DFT results

At the r²SCAN level, Ti4SiP (P4/mcc) shows a ⟨V_Bader⟩(Ti) of 12.8 Å³, a ⟨V_Bader⟩(Si) of 19.8 Å³ and a ⟨V_Bader⟩(P) of 18.6 Å³.